Computed values

- rhombohedral CoNiGeSi3 in R3m, No. 160, Mn dopant on a Ni site (Mn_Ni), 1 in 4: GGA-PBE near-Fermi-level density of states (DOS, window half-width ≈ 0.4 eV) 0.379 states/eV per atom, spin polarization near the Fermi level -14.02 %, net spin magnetic moment per cell 1.208 μ_B, maximum atom-resolved spin moment 0.986 μ_B
- trigonal ordered CoTa1.5Nb1.5S6 in P321, No. 150: LAK near-Fermi-level density of states (DOS, window half-width ≈ 0.4 eV) 0.306 states/eV per atom
- rutile germanium dioxide(100) slab in P4_2/mnm, No. 136, 11.0 Å film: rigid-ion Morse (force field) surface energy σ 2.10 J/m^2
- PdAl2, film with its surfaces parallel to the (111) planes, about 14 Å thick, with Ge for the outermost Al: GGA-PBE mean nearest-neighbour distance 2.547 Å, thickness d from the bottommost to the topmost atom 11.71 Å, separation between a replacement atom and the closest atom in the rest of the thin film 2.530 Å
- tetragonal sodium tetrasulfide (NaS2) in I-42d, No. 122, (110)-oriented surface, 10.3 Å film: HSE06@PBE E_vac − E_VBM 6.14 eV
- hexagonal potassium arsenide (K3As) in P6_3/mmc, No. 194, Ca dopant on a K site (Ca_K) (11-fold site), 5.56% Ca: HSE06+D3(BJ) (remark: doubtful: the step to a band edge, which was taken from another method's bands, may not hold here) calculated electronic gap between occupied and empty levels 0.000 eV
- rhombohedral ordered AlAs0.75Sb0.25 in R3m, No. 160, neutral Al vacancy (V_Al) (site 3 of 4), 32-atom cell: GGA-PBE (remark: doubtful) net spin magnetic moment per cell 0.265 μ_B, maximum atom-resolved spin moment 0.078 μ_B
- orthorhombic CSi7 in Amm2, No. 38, neutral Si-on-C antisite defect (Si_C), 32-atom cell, Si-rich: GGA-PBE (remark: doubtful: it includes the strain energy of another functional's geometry) formation energy 0.20 eV